{"formula": "gas-phase reaction Co(acac)2 + SiHCl3 → Co(SiCl3)(acac) + Hacac", "case": "Hacac: acetylacetone (enol), acac: acetylacetonate", "xc": "ωB97X-D3(BJ)", "change in entropy from reactants to products at 298 K and 1 bar [J/(mol K)]": 36.1, "change in zero-point energy on reaction [kJ mol⁻¹]": 5.2}